Formula	Case	Method	Relative entropy ΔS of the singlet TS in step 1 of 2 at 298 K and 1 bar (separated reactants as zero) [J/(mol K)]	ZPE correction to the TS enthalpy relative to the isolated reactants (singlet surface, step 1 of 2) [kJ/mol]
reaction of ZrF4 with SiHCl3 to form Zr(SiCl3)F3 and HF in the gas phase	-	ωB97X-D3(BJ)	-159.4	-4.2
gas-phase reaction MoH2Cp2 + Si(OCH3)(OSiH3)3 → MoH(OSi(OSiH3)3)Cp2 + CH4	second reactant: a molecular model of a methoxy group; surface modeled: silica	ωB97X-D3(BJ)	-219.5	-3.6
the gas-phase ligand exchange BBr3 + BCl3 → BBr2Cl + BBrCl2	-	ωB97X-D3(BJ)	-157.7	-1.1
gas-phase ligand-exchange reaction Ti(CH3)Cl3 + Al(C2H5)3 → Ti(C2H5)Cl3 + Al(C2H5)2(CH3)	-	ωB97X-D3(BJ)	-199.5	8.0